Computed values

At the DFT-PBEsol level, a slab cut parallel to the (100) plane of Bi$_{2}$In$_{3}$Ba$_{2}$ (ca. 12 Å thick, in the ordered crystal's own setting, outermost Bi sites occupied by Sb) shows an average nearest-neighbor distance of 3.187 Å, a geometric thickness (center to center of the outermost atoms) of 9.162 Å and a separation between a replacement atom and the closest atom in the rest of the thin film of 3.020 Å. According to optB88-vdW, a (001) slab of BaAgBiS3 [No. 11] (thickness t = 8.8 Å) has a theoretical min. direct gap of 1.711 eV. According to N12, a (010) slab of Al$_{2}$InP$_{3}$ [Cc] (t$_{film}$ = 17.8 Å) has an electron affinity (EA) of 3.9 eV. According to r2SCAN+D3(BJ), a neutral S-on-Se antisite (site 1 of 6) in In3Ga5Se6S2 [P3m1] (48-atom cell) has a mean outward displacement of first-shell atoms from the defect site of -0.031 Å and a greatest distance moved by any host atom of 0.033 Å. According to SG4, a (100) slab of Ga$_{2}$Co$_{3}$Ge$_{2}$ [Immm] (t$_{film}$ = 9.7 Å) (remark: doubtful: it includes the strain energy of another functional's geometry) has a γ$_{surf}$ of 1.5 J/m². According to HSE12s, a (11-20) slab of ZrHf$_{3}$N$_{3}$ [R3m] (t$_{film}$ = 4.8 Å) has a work function Φ of 3.4 eV. According to DFT (r2SCAN), a (100) film of RuCuAl4 (about 12 Å thick, with In for the outermost Al) (remark: doubtful) has a DOS within ~0.2 eV of E$_{F}$ of 0.389 states/eV per atom. According to CHGNet 0.3.0 (machine-learned potential), the (001) surface of NaMoF6 [Fm-3m] (12.5 Å film) has a γ$_{surf}$ of 0.1 J/m². According to DFT (r2SCAN), Ni$_{4}$ZrHf$_{2}$Si$_{4}$ [Immm] has a DOS within ~0.4 eV of E$_{F}$ of 0.343 states/eV per atom, a Voigt–Reuss–Hill shear modulus of 122.5 GPa, an E$_{Hill}$ of 301.4 GPa, a Hill-averaged Poisson ratio of 0.230, a longitudinal wave speed c$_{L}$ in a polycrystal of 6.370 km s⁻¹ and a transverse elastic wave velocity in the polycrystal of 3.770 km s⁻¹. According to r2SCAN+D3(BJ), ordered PtS$_{1.5}$Te$_{0.25}$Se$_{0.25}$ [Cm] has a formation energy of -0.5 eV/atom. At the PET-OMat-S (machine-learned potential) level, BaMg2Ga6 [Immm] shows a frequency of the lowest Γ-point optical mode (negative values denote imaginary frequencies) of 43.81 1/cm. At the DFT (r2SCAN) level, a (100) slab of Zn$_{4}$Mg$_{5}$ [I4/mmm] (t$_{film}$ = 8.7 Å) shows a γ$_{surf}$ of 0.8 J/m². According to AM05, a (10-10) slab of rubidium iron molybdate [P-3] (t$_{film}$ = 4.9 Å) (remark: not the ground state) has an electron affinity (EA) of 6.0 eV. At the TM level, neutral As$_\text{Ga}$ (next to 2 As and 2 Sb) in Ga$_{6}$PAs$_{3}$Sb$_{2}$ [C222] (24-atom cell, chemical potentials of the pure elements) (remark: doubtful: it includes the strain energy of another functional's geometry) shows an E$_{form}$ of 1.6 eV. According to DFT-PBEsol, a (0001) slab of InCa$_{3}$N$_{3}$ [P6$_{3}$/m] (t$_{film}$ = 5.0 Å) has an IP of 4.0 eV. At the DFT-PBEsol level, TaYN$_{2}$O [Pnma] shows a bulk modulus of 233 GPa. At the hybrid DFT (HSE06) level, Bi$_\text{Ge}$ in Mn$_{3}$Nb$_{2}$Ge [P6$_{3}$/mmc] (16.7% Bi doping) (remark: doubtful: the cell isn't fully relaxed) shows a DOS within ~0.4 eV of E$_{F}$ of 0.562 states/eV per atom, a DOS spin polarization near E$_{F}$ of 14.72 %, a total spin moment per cell of 60.76 Bohr magnetons and a largest on-site spin moment of 3.967 Bohr magnetons. According to DFT (r2SCAN), W substituting for Co in CsCl-type CoSi [Pm-3m] (12.5% W) has a DOS within ~0.4 eV of E$_{F}$ of 0.291 states/eV per atom, a DOS spin polarization near E$_{F}$ of 9.72 %, a total spin moment per cell of 5.065 Bohr magnetons and a largest on-site spin moment of 0.989 Bohr magnetons. According to hybrid DFT (HSE06), Ge substituting for Si (site 5 of 5) in 15R-SiC [R3m] (1 in 35) has a theoretical widest band gap in the vicinity of the Fermi level of 2.904 eV and a theoretical HOMO-LUMO energy gap ΔE$_{HL}$ of 2.904 eV. Experimentally, undoped SiC (15R, R3m) has a band gap of 3.0 eV (indirect). At the r2SCAN-L level, In$_{2}$LaS$_{4}$ [Cmmm] (remark: doubtful: it includes the strain energy of another functional's geometry) shows a formation energy of -1.1 eV/atom. According to DFT (r2SCAN), a (110) slab of Sc$_{3}$Te$_{2}$Se$_{2}$ [C2/m] (t$_{film}$ = 3.7 Å) has an average nearest-neighbor distance of 2.643 Å, a film thickness t from the outermost nuclear positions of 2.905 Å and a minimum nearest-neighbour distance of 2.584 Å. According to r2SCAN+rVV10, In substituting for Ag in B11 TiAg [P4/nmm] (1 in 16) has a substitution energy E$_{sub}$ of -0.3 eV. According to hybrid DFT (HSE06), In$_{4}$PdLa [Cmcm] (remark: doubtful: it includes the strain energy of another functional's geometry) has a formation energy of -0.7 eV/atom. At the LAK level, neutral O$_\text{i}$ in Cr$_{4}$Nb$_{4}$CN$_{3}$ [Amm2] (24-atom cell, chemical potentials of the pure elements) (remark: doubtful: it includes the strain energy of another functional's geometry) shows an E$_{form}$ of 2.6 eV.